First-principles data

Calculations on nitrogen at the sulfur position (site 3 of 5) in ordered Zr0.6Ti0.4S2 (P-1, no. 2) (1 in every 20 substituted) with r2SCAN+D3(BJ) yield a cell parameter a of 3.562 Å, a b lattice parameter of 6.730 Å, a lattice parameter c of 13.58 Å, a mean distance between the dopant and its 3 nearest neighbours of 2.051 Å and a volumetric strain based on volume per atom of -2.586 %. With DFT (r2SCAN), we obtain for indium at the aluminum position (site 2 of 3) in ordered Ga0.5Al0.5P (C2, no. 5) (1 in every 9 substituted) an energy of substitution of 0.91 eV. Calculations on a neutral selenium vacancy in a sheet of ordered W0.5Mo0.5S1.5Se0.5 (36-atom host supercell) with DFT (r2SCAN) (remark: doubtful) yield an ionization potential of 5.98 eV. Calculations on the CdHgOSe(100) surface (Pca21, no. 29) (6.7-Å-thick slab) with DFT (LDA) yield a theoretical E_gap of 0.57 eV. With SevenNet-0 (machine-learned potential), we obtain for WCo2Ni (I4/mmm) an elastic stiffness constant C44 of 120.0 GPa, a Poisson's ratio (Hill) of 0.366, a polycrystalline P-wave velocity of 5.147 km s⁻¹, a transverse wave speed cT in a polycrystalline solid of 2.367 km s⁻¹ and an elastic Debye temperature θD of 348.3 K. With DD-r2SCANH, we obtain for nickel at the silver position in RbAgZnSe2 (C2/m, no. 12) (1 in every 6 substituted) a theoretical HOMO-LUMO energy gap ΔEHL of 2.999 eV, a total spin magnetic moment of the cell of 1 Bohr magnetons and a highest spin magnetic moment among all atomic sites of 0.994 Bohr magnetons. With DFT (r2SCAN), we obtain for a neutral molybdenum vacancy in Ti3Mo2Ni (P4/mmm, no. 123) (24-atom host supercell) (remark: doubtful: the result may have an error that comes from the set-up or the analysis) an average outward relaxation of the first-neighbor shell around the defect of -0.002 Å. Calculations on a neutral hydrogen interstitial in CsFeF3 (Pm-3m, no. 221) (35-atom host supercell) with DFT (r2SCAN) (remark: doubtful: the cells may differ in a second way, such as a distortion that only some of them made, so their differences needn't come from the stated change) yield a DOS near EF (about ±0.4 eV) of 0.055 states/eV per atom. With PBEsol+DMFT, we obtain for HNiOF (R3m, no. 160) a largest long-lived d-shell local moment in the paramagnetic state of 1.904 Bohr magnetons and a largest instantaneous d-electron local moment of 1.928 Bohr magnetons. Calculations on indium at the tantalum position (site 1 of 2) in Ta2CrSe4Te2 (P3m1, no. 156) (1 in every 8 substituted) with r2SCAN+rVV10 yield a highest spin magnetic moment among all atomic sites of 2.930 Bohr magnetons. Calculations on Pd3AgCu4In4 (P3m1) with AM05 (remark: doubtful: it includes the strain energy of another functional's geometry) yield an E_f of -0.15 eV/atom. Calculations on the K2NiF4-type K2CoF4(001) surface (19.6-Å-thick slab) with DFT (r2SCAN) yield a theoretical E_gap of 0.00 eV. With HSE12, we obtain for phosphorus at the oxygen position (site 1 of 3) in gamma-Ti3O5 (1 in every 20 substituted) a DOS near EF (about ±0.4 eV) of 0.185 states/eV per atom. Calculations on silicon at the aluminum position (site 2 of 2) in ordered In0.25Ga0.25Al0.5P (I-4, no. 82) (1 in every 10 substituted) with DFT (r2SCAN) yield a cell parameter a of 5.572 Å, a lattice parameter c of 11.09 Å, a mean distance between the dopant and its 4 nearest neighbours of 2.296 Å and a volumetric strain based on volume per atom of -0.546 %. With DFT-PBEsol, we obtain for molybdenum at the tantalum position in TaAu5 (Amm2, no. 38) (1 in every 6 substituted) an energy of substitution of 0.83 eV. With hybrid DFT (HSE06), we obtain for the YPdAs(100) surface (Pnma, no. 62) (10.4-Å-thick slab) (remark: doubtful: it includes the strain energy of another functional's geometry) a surface energy γ of 1.45 J/m2.